First-principles data

With DFT (PBEsol), we obtain for MnZnCl2 [C2/m] a calculated density of 3.276 g/cm^3, a mean nearest-neighbor separation of 2.741 Å, a unit-cell parameter a of 6.070 Å, a b of 3.531 Å, a conventional unit cell angle β of 102.6 ° and an average Zn-site bond length (12 nearest neighbors) of 3.608 Å. Calculations on Pd2In [R3m] with r2SCAN meta-GGA yield a calculated density of 10.57 g/cm^3, a mean nearest-neighbor separation of 2.719 Å, a unit-cell parameter a of 3.070 Å, a lattice parameter c of 18.92 Å and an average Pd-site bond length (12 nearest neighbors) of 2.918 Å. Calculations on antifluorite magnesium silicide (uniaxial strain ∥ [001]: -1.2%) with HSE06 hybrid DFT yield a calculated density of 2.018 g/cm^3, a mean nearest-neighbor separation of 2.737 Å, a d_min(Mg–first shell) of 2.737 Å, a largest Mg–ligand distance in the first coordination shell of 2.737 Å and a mean strain normal to the load axis of 0.195 %. Experimentally, unstrained Mg2Si (cubic, Fm-3m) has a density of 1.99 g/cm³ (298 K). Calculations on potassium aluminate (KAlO2) [I-42d] with r2SCAN meta-GGA yield a calculated density of 2.836 g/cm^3, a mean nearest-neighbor separation of 2.006 Å, a unit-cell parameter a of 5.467 Å, a lattice parameter c of 7.685 Å and a mean bond length at the K site for 4-fold coordination of 2.750 Å.